Simulation summary

| formula | space group | theory | remark | energy of mixing from LaAl2Si2 and LaAl2Sn2 in the I4/mmm structure [meV/atom] |
|---|---|---|---|---|
| orthorhombic Sn3Al4La2Si | Amm2, orthorhombic | PBEsol | doubtful: the cell and its end members may not have kept one structure | 9.435 |